Within DFT (r2SCAN), TiGeSi$_{10}$N$_{16}$ (Pm, No. 6) is found to have a ρ of 3.43 g/cm^3, an energy above the convex hull of competing phases of 43 meV atom⁻¹ and an E$_{coh}$ of 5.89 eV/atom.

K8HC15O(OH)7 (P-1) was studied in r2SCAN+rVV10, where its ρ equals 2.19 g/cm^3, its E$_{coh}$ equals 5.08 eV/atom and its N(E$_F$) equals 0.004 per eV per atom.

Within DFT (r2SCAN), Yb$_6$Cu$_{22}$Zn (R3m, No. 160) is found to have a ρ of 9.54 g/cm^3, an energy above the convex hull of competing phases of 32 meV atom⁻¹, an E$_{coh}$ of 3.58 eV/atom and a N(E$_F$) of 0.55 per eV per atom.

Within DFT (r2SCAN), Li$_2$PbO$_3$ (C2/m, No. 12) is found to have a ρ of 6.88 g/cm^3, an energy above the convex hull of competing phases of 9 meV atom⁻¹ and an E$_{coh}$ of 3.99 eV/atom.